First-principles data

| Crystal | System | Theory | Remark | Initial-state Ti 2p core-level binding-energy shift relative to the perfect crystal, averaged over 2 atoms 2.6 Å from the defect center [eV] | Initial-state Ti 2p core-level binding-energy shift relative to the perfect crystal, averaged over 2 atoms 3.8 Å from the defect center [eV] |
|---|---|---|---|---|---|
| anatase (titanium dioxide) | Mg-vacancy pair (MgTi–VO), q = 0 | r²SCAN | such values missed their lab check, which had only other elements | -0.57 | -0.23 |